Within DFT (r2SCAN), Cl at the Σ17(410)[001] STGB in fcc Cu (one Cu atom replaced by solute per 0.79 nm² of GB, 1.6 Å from the boundary plane) (remark: this method missed its lab check) is found to have an E_seg relative to a substitutional site in bulk Cu (negative if bound) of -0.90 eV.